Computed values

Crystal	Symmetry	Case	Theory	Surface energy σ [J/m²]
FeNiP	P4/nmm	(211) surface	DFT (r2SCAN)	1.6
Tl3V5O14	No. 157	(3-1-21) surface	r2SCAN+U+rVV10	0.6